DFT results

- the gas-phase addition MoO2Br2 + H2 → Mo(OH)2Br2: transition-state theory with Eckart tunneling on PBE0-D3(BJ)//ωB97X-D3(BJ) (remark: not checked against measurements; needs a change of spin, so may be far slower; may be far slower at low pressure; a path in another spin may be far faster) log10 of the high-pressure-limit rate constant (cm³ molecule⁻¹ s⁻¹) for the singlet pathway at 100 °C -37.6, log10 of the high-pressure-limit rate constant (cm³ molecule⁻¹ s⁻¹) for the singlet pathway at 200 °C -33.3, log10 of the high-pressure-limit rate constant (cm³ molecule⁻¹ s⁻¹) for the singlet pathway at 300 °C -29.9, log10 of the high-pressure-limit rate constant (cm³ molecule⁻¹ s⁻¹) for the singlet pathway at 400 °C -27.4
- defect of charge +2 consisting of holes self-trapped as a peroxide in an amorphous oxide of indium, gallium and zinc in the atomic ratio 10:1:1, localized within a few Å of an O site at the valence band maximum, originally coordinated by three In at 2.04, 2.06 and 2.11 Å: r²SCAN (remark: a learned potential made the glass; not checked against measurements, and a related check on crystals missed; a single hole may be bound too weakly; one site in one model; the holes would rather be in the valence band) U_eff -0.39 eV
- Rh_2 cluster supported on a WS2 monolayer: r2SCAN+rVV10 (remark: this method missed its lab check; reactions weren't searched for, so a lower one may exist) energy difference E(surface bonds broken) − E(lowest intact form) -0.01 eV
- sapphire (Al2O3), Ba_Al, dopant-favourable growth limit, (Δμ_Ba, Δμ_Al) = (-5.92, -6.62) eV with respect to the elements: r2SCAN with HSE06 band edges + a polaron self-interaction correction (remark: not converged with the cell's size; not checked against measurements) formation energy (charge 0, Fermi level at VBM) 8.41 eV